Computed values

We ran GFN1-xTB (tight binding) on rhombohedral SnSi$_{2}$Ge (#160) and found that its E$_{mix}$ (ref. SnSi$_{3}$ and SnGe$_{3}$, both R3m) is -30.42 meV per atom.